DFT results

r²SCAN run on La₂AgZn₃Sn₄ (No. 115) finished: Vzz at the La nucleus = 3.30 ×10²¹ V/m², lanthanum electric field gradient (EFG) asymmetry parameter = 0.49, absolute value of eQV_zz/h at the lanthanum nucleus = 16.5 MHz, position of the highest-frequency peak in the lanthanum NQR spectrum = 3.44 MHz, Vzz at the Ag nucleus = -4.64 ×10²¹ V/m², silver electric field gradient (EFG) asymmetry parameter = 0.00
r²SCAN+rVV10 run on RbOsCl₂F₆ (No. 59) finished: Vzz at the Rb nucleus = -4.47 ×10²¹ V/m², rubidium electric field gradient (EFG) asymmetry parameter = 0.08, absolute value of eQV_zz/h at the rubidium nucleus = 14.4 MHz, position of the highest-frequency peak in the rubidium NQR spectrum = 7.23 MHz, Vzz at the Cl nucleus = 55.8 ×10²¹ V/m², chlorine electric field gradient (EFG) asymmetry parameter = 0.02
r²SCAN run on TlRuF₅ (No. 15) finished: Vzz at the Tl nucleus = -4.56 ×10²¹ V/m², thallium electric field gradient (EFG) asymmetry parameter = 0.61, Vzz at the Ru nucleus = -18.1 ×10²¹ V/m², ruthenium electric field gradient (EFG) asymmetry parameter = 0.67, absolute value of eQV_zz/h at the ruthenium nucleus = 201 MHz, position of the highest-frequency peak in the ruthenium NQR spectrum = 56.1 MHz
r²SCAN run on BaRhIrB₂ (No. 119) finished: Vzz at the Ba nucleus = -21.0 ×10²¹ V/m², barium electric field gradient (EFG) asymmetry parameter = 0.00, absolute value of eQV_zz/h at the barium nucleus = 120 MHz, position of the highest-frequency peak in the barium NQR spectrum = 59.8 MHz, Vzz at the Rh nucleus = 9.79 ×10²¹ V/m², rhodium electric field gradient (EFG) asymmetry parameter = 0.00